Calculated properties

| Formula | Symmetry | System | Theory | Frequency below which heat is carried in 100 nm grains (50%) [cm-1] | Frequency below which heat is carried in 100 nm grains (90%) [cm-1] |
|---|---|---|---|---|---|
| MgCd2O3 | Cmc21, No. 36 | 300 K | r²SCAN | 60 | 132 |